{"formula": "Cl₆SnSrTl₂", "sg": "No. 146", "xc": "HSE06", "lattice constant a [Å]": 7.806, "lattice constant c [Å]": 19.39}
{"formula": "MgO₆Si₂Sn", "sg": "No. 146", "xc": "HSEsol", "computed band gap [eV]": 3.99}
{"formula": "AlGa₂InP₄ (112̄0)", "sg": "No. 156", "case": "film 5.9 angstroms in thickness", "xc": "HSE06", "ionization energy [eV]": 6.10}
{"formula": "MgMoN₂", "sg": "No. 194", "case": "magnesium-site calcium (CaMg), 1/8 substitution", "xc": "SevenNet-0 (machine-learned potential)", "substitution energy [eV]": -0.32}
{"formula": "Te₃Ti₂", "sg": "No. 148", "case": "tellurium-site phosphorus (PTe), 1/18 substitution", "xc": "r2SCAN+SOC", "remark": "doubtful: it includes the strain energy of another functional's geometry", "substitution energy [eV]": 0.00}
{"formula": "Ag₃Cu₃NiZn", "sg": "No. 38", "xc": "LDA", "remark": "doubtful: it includes the strain energy of another functional's geometry", "formation energy [eV per atom]": 0.11}
{"formula": "AuCuSi₂", "sg": "No. 10", "case": "neutral gold on the silicon site (AuSi), 32-atom cell, μi = μi(pure element)", "xc": "vdW-DF2", "remark": "doubtful: it includes the strain energy of another functional's geometry", "formation energy [eV]": 0.86}
{"formula": "BiS₂Sb₅Se₄Te₃", "sg": "No. 1", "xc": "r2SCAN-L", "remark": "doubtful: it includes the strain energy of another functional's geometry", "formation energy [eV per atom]": -0.19}
{"formula": "Al₂Cs₂P₂S", "sg": "No. 12", "xc": "TM", "remark": "doubtful: it includes the strain energy of another functional's geometry", "formation energy [eV per atom]": -0.83}
{"formula": "Ga2Al2BN5", "sg": "Imm2", "xc": "SCAN+rVV10", "computed widest gap near the Fermi level [eV]": 3.532, "computed gap between filled and empty levels [eV]": 3.532}
{"formula": "Al₄NiSc₂Si₂ (101)", "sg": "No. 139", "case": "film 7.8 angstroms in thickness", "xc": "HSE06", "remark": "doubtful: it includes the strain energy of another functional's geometry", "surface energy [J/m²]": 1.45}
{"formula": "ScAl4N5", "sg": "I-4m2", "case": "neutral Al interstitial, 50-atom cell", "xc": "optPBE-vdW", "net spin moment of the cell [μB]": 1.001, "largest spin moment on one atom [μB]": 0.343}
{"formula": "In3Ga2AlAs6", "sg": "P1", "case": "Si substituting for As (site 1 of 3), 1 in 18", "xc": "LDA", "computed gap between filled and empty levels [eV]": 0.000}
{"formula": "AsGeNiZr (100)", "sg": "No. 129", "case": "film 3.7 angstroms in thickness", "xc": "PBEsol", "computed band gap [eV]": 0.00}
{"formula": "AlBBa₂Pd₆", "sg": "No. 12", "case": "neutral barium interstitial (Baᵢ), 30-atom cell, μi = μi(pure element)", "xc": "PET-MAD-S 1.6 (machine-learned potential)", "remark": "doubtful", "formation energy [eV]": 1.99}
{"formula": "Cd₅Se₇Zn₂", "sg": "No. 160", "xc": "MACE-MPA-0 (machine-learned potential)", "bulk modulus [GPa]": 43}